Simulation summary

vdW-DF3-opt2 predicts that a substitutional silicon impurity at the gallium site (Si_Ga) in Zr₂InGa₂ (P4/mbm) (x_Si = 25%) has a density of electronic states g(E) within roughly 0.4 eV on either side of the Fermi level of 0.592 states/eV per atom.